1. Ta₂GaC MAX phase: the Boltzmann equation for a metal (r2SCAN, scaled by Ziman's formula, with PBEsol's spin-orbit correction) phonon-limited resistivity at 77 K by Ziman's formula in r2SCAN, with any correction for spin-orbit coupling 3.33 μΩ cm